| Compound | Symmetry | Method | Mean distance from Rh to its 7 nearest neighbours [Å] | Mean distance from Co to its 7 nearest neighbours [Å] |
|---|---|---|---|---|
| monoclinic As2CoP2Rh | Pc | HSE | 2.421 | 2.368 |